Simulation summary

According to r2SCAN, YAlO3 (#167) (biaxial ε_∥ = +1.5%, (0001) plane) has a computed bandgap energy of 5.53 eV.

According to vdW-DF-cx, AlB3N2P2 (#187) has a CBM effective mass of 0.33 m_0.